[r²SCAN+rVV10] bare TiN(100), reaction MoF6 → MoF6* (between the inhibitors) at a full inhibitor layer of ethanol (bound by EtOH → C2H5O* + ½ H2; 6.7 per nm²), 1.78 nm² cell (remark: not checked against measurements): reaction energy from the separated reactants to the adsorbed products = -2.52 eV
[ωB97X-D3(BJ)] gaseous CoO2⁺, triplet, rearranged, cation of: cobalt dioxide (remark: lacks the spin-orbit correction): charge on the Co atom from Hirshfeld population analysis (HPA) = 0.96 e, Hirshfeld net atomic charge on each oxygen = 0.02 e, integrated spin density on the Co atom (Hirshfeld partitioning) = 2.46, Hirshfeld spin density on each oxygen atom = -0.23
[r²SCAN-D4//ωB97X-D3(BJ)] fragmentation of gaseous Mo(PF₃)₃ into Mo(PF₃)₂ and PF₃⁻ upon electron capture (remark: not checked against measurements; a ground state's spin is unsure): thermodynamic energy threshold E_thr at 0 K = 2.93 eV
[r²SCAN-D4//ωB97X-D3(BJ)] gas-phase dissociative electron attachment e⁻ + TaCl4(SMe) → TaCl4 + SMe⁻ (remark: not checked against measurements): thermodynamic energy threshold E_thr at 0 K = 1.10 eV
[HSE06] a-InGaZnO (In:Ga:Zn = 1:4:1) with one O atom replaced by N, at an O site originally bonded to Ga at 1.83 Å, Ga at 1.87 Å, Ga at 1.97 Å, Fermi level at the conduction band minimum, against ½N2 and ½O2 (remark: a learned potential made the glass; not checked against measurements, and a related check on crystals missed; a single hole may be bound too weakly; one site in one model): formation energy of the defect in the 0 charge state = 4.89 eV
[vdW-DF2] benzaldehyde adsorbed on bare θ-TaN(0001), ending in Ta, coverage 1.12 per nm², intact (remark: the surface is metastable, as it has a lower form): d_min(O_ads-Ta_surf) = 2.01 angstrom
[optB88-vdW//rev-vdW-DF2] CHCHCHCH* → CHCHCCH* + H* on the Si-terminated (10-11) surface of hexagonal MoSi₂ (remark: the same calculation in rev-vdW-DF2 missed its lab check): reaction barrier measured from the adsorbed reactant = 0.90 eV
[optB88-vdW//rev-vdW-DF2] reaction CH₃CN* + O* → CH₂CN* + OH* on the Cu(111) surface (remark: the same calculation in rev-vdW-DF2 missed its lab check; a lower minimum lies just before the saddle): barrier height from the separately adsorbed reactants = 0.27 eV
[r2SCAN] HfO₂ (hafnium oxide) in P4₂/nmc, Niᵢ defect (remark: this charge state isn't settled): net atomic charge of Ni from Bader analysis, defect charge state +4 = 1.46 e
[r²SCAN + T-matrix and Boltzmann transport] beta-Si3N4 in P63/m, Sn on Si's site, charge -2, Sn relaxed off the site, like an interstitial beside a vacancy, no free-carrier scattering, 1e20 defects/cm³ (remark: this method missed its lab check on dopants that give free carriers; the defect's scattering is probably a little low; this method makes the pure crystal's conductivity far too high): lattice thermal conductivity perpendicular to the c axis at 300 K = 51.1 W/m·K, phonon thermal conductivity parallel to the c-axis at T = 300 K = 87.5 W/m·K
[r²SCAN+rVV10] clean (101) surface of anatase TiO₂, etch step *TiCl3 + HCl(g) → *TiCl3-Cl + H (on 1 O) (HCl splitting its H-Cl bond; once the site has reacted with 3 HCl), 1.16 nm² cell (remark: the saddle covers only a later part of the step; the saddle may be that of another motion): r(Ti-Cl) at the TS, bond formed = 3.74 angstrom, interatomic Cl-H distance in the activated complex (bond cleaved by the reaction) = 1.29 angstrom, ω_imag at the TS, lower bound on its absolute value = 249 cm⁻¹
[transition-state theory on HSE06-D3(BJ)//r²SCAN+rVV10] amorphous Al2O3 with 7.2 OH per nm², reaction [C2H5O]* + Ru(tmm)(CO)3 → [C2H5O]Ru(tmm)(CO)2* + CO (Ru(tmm)(CO)3 = tricarbonyl(trimethylenemethane)ruthenium) at a full inhibitor layer of ethanol (bound by EtOH + OH* → C2H5O* + H2O; 5.4 per nm²), less one molecule per cell,, 1.11 nm² cell, gas at 10 Pa (remark: not checked against measurements; a spectator ligand has slipped on or left its metal; from a constrained structure, not a true saddle; one patch of a glass that a learned potential made; the slab has a lower form; the true top may be higher; with estimated vibrations): activation energy for reaction out of the adsorbed state from the Arrhenius equation at 250 °C = 2.49 eV, log10 of the rate constant from the adsorbed state in s⁻¹ at 250 °C = -10.9, log10 of the reactive uptake coefficient at 250 °C = -22.2
[HSE06 on r²SCAN geometries] amorphous InGaZnO4 of low density (5.53 g/cm³), In atom (bonded to 5 O; 3.92 Å from the defect) at an O vacancy (charge 0; the missing O was bonded to 1 In, 1 Ga and 1 Zn; nearest metals Zn at 1.4 Å, Ga at 1.7 Å, In at 1.9 Å, Zn at 2.8 Å and Zn at 3.4 Å) (remark: such values missed their lab check, which had only other elements; a learned potential made the glass; the sign means little, as η is near 1): ¹¹⁵In quadrupolar coupling constant C_Q = 263 MHz
[HSE06] low quartz (silica), Zr_Si defect, charge -1, spin 1/2, about C2 symmetry (remark: a lower, rearranged state exists): spin population summed over all O atoms = 0.33 electrons, spin population summed over all Si atoms = 0.03 electrons, spin population summed over all Zr atoms = 0.64 electrons
[scalar-relativistic Hartree-Fock] single gas-phase pair of neutral Ar and Rb atoms, lowest electronic state found, relative to the separate atoms (remark: not checked against measurements): two-body interaction energy at 3 Å separation = 0.323 eV, two-body interaction energy at 3.25 Å separation = 0.191 eV, two-body interaction energy at 3.5 Å separation = 0.127 eV
[PBE0-D3(BJ)//ωB97X-D3(BJ)] the gas-phase dissociation AlCl2(NHtBu) → AlCl2 + NHtBu (remark: not checked against measurements): BDE at 0 K = 4.08 eV
[r²SCAN-D4//ωB97X-D3(BJ)] reaction NbI₅(g) + e⁻ → NbI₄⁻(g) + I(g) (remark: not checked against measurements): thermodynamic energy threshold E_thr at 0 K = -1.41 eV
[r²SCAN+rVV10//rev-vdW-DF2] reaction MeCpH* → (MeCp)* + H* on Si-terminated PtSi(011) (axes b < a < c), MeCpH: 1-methylcyclopentadiene (remark: the same calculation in rev-vdW-DF2 missed its lab check): reaction barrier measured from the adsorbed reactant = 1.40 eV, saddle-point energy with respect to the gaseous reactant = -1.17 eV
[r²SCAN+rVV10] a free-standing (110) film of 8 cation layers cut from monoclinic (P21/c) ZrO2, with 1 × (O replaced by NH) on each face per 39 Å² cell (remark: not checked against measurements): surface stress σs parallel to the 5.29 Å side of the cell (+ tensile, − compressive) = -3.23 N/m, transverse surface stress (90° to the 5.29 Å cell axis, tensile > 0) = 1.53 N/m, shear surface stress along the 5.29 Å cell edge (absolute value) = 0.05 N/m
[r2SCAN] Si (Fd-3m) with Sb on 1.85% of the Si sites (9.2×10²⁰ cm⁻³), periodic array of neutral dopants, at the undoped r2SCAN lattice, no spin-orbit coupling (remark: the same calculation in HSE06 missed its lab check): EF − EV = 1.020 eV, electron optical effective mass = 0.364 m_e, bare plasma frequency ωp = 1.87 eV
[r2SCAN] HfZrO₄ (HZO) in Cmmm, Au_Zr defect: net atomic charge of Au from Bader analysis, defect charge state +1 = 1.77 e, net atomic charge of Au from Bader analysis, defect charge state 0 = 1.53 e, net atomic charge of Au from Bader analysis, defect charge state -1 = 1.29 e, net atomic charge of Au from Bader analysis, defect charge state -2 = 0.99 e, net atomic charge of Au from Bader analysis, defect charge state -3 = 0.44 e
[rev-vdW-DF2] substitutional Co at a lattice site 2.2 Å below the stepped Ir(211) surface: height h of Co above the top atoms of the bare surface = -2.28 angstrom, Co displacement from the ideal lattice site = 0.04 angstrom, closest cobalt–iridium contact distance = 2.58 angstrom, Bader charge of the cobalt atom = 0.44 e, change in the slab's magnetic moment = 1.9 μB, maximum host-atom displacement = 0.08 angstrom
[scalar-relativistic r²SCAN] single gas-phase pair of neutral Ge and Pd atoms, lowest electronic state found, relative to the separate atoms (remark: not checked against measurements): two-body interaction energy at 0.7 Å separation = 672.6 eV, two-body interaction energy at 0.8 Å separation = 411.6 eV, two-body interaction energy at 0.9 Å separation = 258.1 eV, two-body interaction energy at 1 Å separation = 162.3 eV, two-body interaction energy at 1.1 Å separation = 100.4 eV, two-body interaction energy at 1.2 Å separation = 60.98 eV
[HSE06 on r²SCAN+rVV10 geometries] wz-Al₀.₇₅Sc₀.₂₅N with a cation-site Ga concentration of 16.7%, (0001) film at 0% biaxial strain, one quasi-random Al28Sc12Ga8N48 cell, lowest unconstrained path found for polarization reversal in 48 formula units: theoretical band-gap energy (at the transition state) = 4.19 eV
[ωB97M-V/SMD//B3LYP-D4] second transition state for Si–Sn bond cleavage in SiF₃-SnH₃ (SiGeSn cluster model) by HF in aqueous solution, 3 further explicit waters, etchant at 1 mol/L, associative path; at this point: Si-Sn breaks: Wiberg bond index of the Si–Sn bond to the leaving group = 0.18, IAO partial charge of the central Si = 2.13 e, net atomic charge of the leaving Sn from IAO population analysis = -0.10 e
[LDA] Er-doped tetragonal (P42/nmc) ZrO₂ with Er on 6.25% of cation sites and compensating vacancies on 1.56% of O sites, clamped to the polar phase's (111) plane at 0% biaxial strain, in its own lowest orientation, one quasi-random Zr30Er2O63 cell (remark: not checked against measurements): smallest of the three pseudocubic lattice parameters = 5.043 angstrom, intermediate pseudocubic lattice parameter = 5.055 angstrom, length of the longest pseudocubic cell edge = 5.123 angstrom
[r²SCAN+rVV10] bcc Mo(110) / one sheet of graphene / bcc W(110) junction, listed from the bottom up, matched at 8:11:8 surface cells, strained by up to 2.3%, each crystal's close-packed rows turned from the last one's by 11° then 11°, taking the sheet's zigzag rows (remark: an idealized interface; a layer is distorted or partly rebuilt): interlayer spacing (between the lower Mo and the graphene) = 2.44 Å, shortest Mo-C distance (between the lower Mo and the graphene) = 2.23 Å
[RPBE + transition-state theory with r²SCAN vibrations] Al₃Ti (titanium trialuminide) in I4/mmm, V_Al-V_Ti divacancy, D022 structure (remark: the same calculation in r2SCAN missed its lab check on diffusion in compounds; a lower path may exist): log10 of the defect diffusion coefficient along the c axis in cm²/s at 300 °C = -18.9
[r²SCAN+rVV10 on rescaled PBEsol geometries] WSi₂ (tungsten disilicide), step edge parallel to [1-11] between (110) terraces, C11b structure, unreconstructed, one layer high, from the vicinal (2 1 -1) surface with terraces 5.9 Å wide, lowest-energy edge termination in PBEsol at midway chemical potentials, whose least coordinated atom is Si with 5 neighbours, stoichiometric (remark: such dipoles came out smaller than the few measured ones): step dipole moment per repeat unit (positive when it reduces the work function) = -0.269 D
[LDA] a (001) superlattice of rutile TiO2 and HfO2, 3 and 1 cation planes in turn, stress-free, space group Imma, the ideal rutile cell's axes a ≤ b (remark: not checked against measurements): cell parameter a = 4.619 angstrom, cell parameter along the b axis = 4.619 angstrom, c = 2.998 angstrom, volume per f.u. = 31.97 Å^3, maximum deviation of the cell angles from 90° = 0.9 deg
[harmonic transition-state theory on RPBE//rev-vdW-DF2] CH₃NHCHCH₂(ads) → CH₃NHCCH₂(ads) + H(ads) on CoSi(100) with mixed Co/Si termination: 200 °C forward rate constant, log10(k/s⁻¹) = 7.5, 300 °C forward rate constant, log10(k/s⁻¹) = 8.6, 400 °C forward rate constant, log10(k/s⁻¹) = 9.5, log10 of the reverse reaction rate per site in s⁻¹ at unit coverages and 300 °C = 10.3, log10 of the reactive uptake coefficient per gas-surface collision at T = 300 °C = -4.4
[r²SCAN+rVV10] tetragonal (P42/nmc) ZrO2 with La on 12.5% of the cation sites and compensating vacancies on 3.12% of the O sites, clamped to the polar phase's (111) plane at -2% biaxial strain, in its own lowest orientation, one quasi-random Zr28La4O62 cell (remark: the tetragonal cell is distorted, and is tetragonal only on average): average Bader charge of La = 2.14 e, average Bader charge of Zr = 2.69 e, average Bader charge of O = -1.35 e